{"formula": "adsorbate-free Cu(111)", "case": "Si atom (bonded to 4 O) of intact adsorbed Si(OEt)4, at a coverage of 0.67/nm²", "xc": "RPBE ΔSCF on r²SCAN+rVV10 geometries", "remark": "not checked against measurements", "core-level Si 2p3/2 binding-energy shift (relative to Si bonded to 4 O in gaseous Si(OEt)4, after adding the adsorbate-free surface's work function) [eV]": 0.21}
{"formula": "α-Al2O3", "sg": "R-3c", "case": "ruthenium substituting for aluminum, charge +2, spin 3/2, about C3 symmetry, nucleus: Al with 6 O at 1.82 to 2.05 Å, 3.6 Å from the atom with the most spin, mean of 3 alike", "xc": "r²SCAN on HSE06 geometries", "remark": "the isotropic part lacks core polarization", "isotropic ²⁷Al hyperfine coupling a [MHz]": 1.42, "axial ²⁷Al hyperfine coupling b (A∥ = a + 2b) [MHz]": 0.66}
{"formula": "clean GaN(10-10)", "case": "ordered monolayer of the phosphonic acid C11H23O3P (R-PO(OH)2 → RPO3H* + H*, R = undec-10-enyl, H* on a surface anion)", "xc": "rev-vdW-DF2", "remark": "this kind of calculation missed its lab check; at one density or more, protons moved, so the layer isn't quite the equation's product", "packing density with the lowest energy per molecule (out of 2.43, 3.04 and 4.06) [molecules/nm²]": 3.04}
{"formula": "amorphous Ta75Si25 with one added Ga atom", "case": "relaxation started from the biggest holes in the network, averaged over sites", "xc": "PBEsol on r²SCAN geometries", "remark": "the same calculation in r2SCAN missed its lab check; a learned potential made the glass; some hops don't start from their lowest state; some hops end in hardly any well; single hops understate the barrier to diffusion", "barrier of the easiest single hop [eV]": 0.76, "solution energy at the easiest hop's saddle (against bulk Ga) [eV]": 1.56}
{"formula": "Ge(001)-(2×1):H surface, apart from the reacting sites", "case": "reaction GeH2* → Ge* + H2(g) (elimination from an adsorbed fragment; the group's H leaves with one of its own H atoms) bridging the two atoms of one dimer (Ge and Ge), A = 2.56 nm² per surface cell", "xc": "r²SCAN+rVV10", "remark": "the surface rearranged as it relaxed", "zero-point correction to the activation barrier [eV]": -0.08, "zero-point correction to the reaction energy (to the separated products) [eV]": -0.12}
{"formula": "the aqueous reaction H2O2 + AlCl2(SbH2)(H2O) → H2O + AlCl2(OSbH2)(H2O)", "case": "undissociated molecules at 1 mol/L in pure water, no explicit solvent", "xc": "PBE0-D3(BJ)/SMD//B3LYP-D4", "remark": "checked against only a few measurements", "Gibbs energy of reaction at 25 °C [kJ/mol]": -417.5}
{"formula": "MgO", "sg": "Fm-3m", "case": "F on O's site next to Ti on Mg's site, charge 0, spin 3/2, about Cs symmetry, nucleus: O with 6 Mg at 2.10 to 2.13 Å, 3.58 Å from the atom with the most spin, mean of 2 alike", "xc": "r²SCAN on HSE06 geometries", "remark": "in a test radical the isotropic part was over 25% off the all-electron value", "isotropic ¹⁷O hyperfine coupling a [MHz]": -5.30, "axial ¹⁷O hyperfine coupling b (A∥ = a + 2b) [MHz]": -0.52}
{"formula": "prereaction complex for gas-phase formation of Ti(HCOO)(CH3)Cl2 and HCl from Ti(CH3)Cl3 and HCOOH by protonolysis", "case": "singlet state", "xc": "r²SCAN-D4//ωB97X-D3(BJ)", "remark": "not checked against measurements", "enthalpy at 298 K relative to the separated reactants [kJ/mol]": -42.6}
{"formula": "ScF3 (bulk)", "sg": "Pm-3m", "case": "etch reaction ScF3(s) + 2 CH3COOH(g) → ScF(CH3COO)2(g) + 2 HF(g)", "xc": "ωB97M-V//r²SCAN+rVV10", "remark": "only r2SCAN+rVV10 has a lab check's verdict", "overall reaction energy per atom removed [eV]": 3.16}
{"formula": "reaction Si2H6* → 2 SiH3* on Co/Si-terminated CoSi(100) precovered with 1.3 iPr-amd per nm²", "case": "1.56 nm² cell, iPr-amd: N,N'-diisopropylacetamidinate", "xc": "rev-vdW-DF2", "remark": "this method missed its lab check on clean surfaces' barriers; the barrier may be too high, as the path starts above the reactants' lowest state; the clean surface's cell may differ in width", "energy of the transition state less that on the clean surface, both relative to the gas [eV]": 0.68}
{"formula": "P-4m2 Si3Ge with 7.5×10²⁰ Ti atoms/cm³ occupying 6.25% of the Ge positions", "case": "long-range-ordered alloy, regularly spaced neutral dopants, constrained to the pristine r2SCAN cell, no SO coupling", "xc": "DFT-r2SCAN", "remark": "not checked against measurements", "number of free carriers per dopant in the host's bands": 0.00}
{"formula": "AsGa", "case": "tantalum interstitial, q = +2, S = 3/2, without phonon–carrier scattering, n_def = 1×10²⁰ cm⁻³", "xc": "r²SCAN + T-matrix and Boltzmann transport", "remark": "this method missed its lab check on dopants that give free carriers; the defect's scattering is probably a little low; leaves out scattering by the defect's spin or reorientation", "lattice thermal conductivity at 300 K (free paths limited by boundaries to 20 nm) [W/(m K)]": 4.96, "lattice thermal conductivity at 300 K (free paths limited by boundaries to 100 nm) [W/(m K)]": 9.07, "lattice thermal conductivity at 300 K (free paths limited by boundaries to 1000 nm) [W/(m K)]": 14.7}